With r2SCAN meta-GGA, we obtain for KInSbH (R3m) a V/N of 29.3 Å^3/atom.

With r2SCAN+D3(BJ)-ATM+SOC, we obtain for Ti10SiGe (C2/m) a V/N of 16.1 Å^3/atom.

Calculations on Ag3Te2 (P-421m) with r2SCAN meta-GGA yield a V/N of 26.3 Å^3/atom.

With PET-MAD-S 1.6 (machine-learned potential), we obtain for Cu8In (I4/mmm) a V/N of 12.5 Å^3/atom.